Q: What does r²SCAN + SOC give for conduction electrons in Ba2SeS in R-3m, rhombohedral?
A: The Seebeck coefficient (1e+18 cm⁻³ doping, 300 K) is -500 μV K⁻¹, the Seebeck coefficient (1e+19 cm⁻³ doping, 300 K) is -305 μV K⁻¹, the Seebeck coefficient (1e+20 cm⁻³ doping, 300 K) is -128 μV K⁻¹ and the Seebeck coefficient (1e+21 cm⁻³ doping, 300 K) is -32 μV K⁻¹.

Task: estimate the HSE06 + SOC result for holes in NaSrAs in P-62m, hexagonal.
Answer: Seebeck coefficient (1e+18 cm⁻³ doping, 300 K) 427 μV K⁻¹, Seebeck coefficient (1e+19 cm⁻³ doping, 300 K) 237 μV K⁻¹, Seebeck coefficient (1e+20 cm⁻³ doping, 300 K) 92 μV K⁻¹ and Seebeck coefficient (1e+21 cm⁻³ doping, 300 K) 55 μV K⁻¹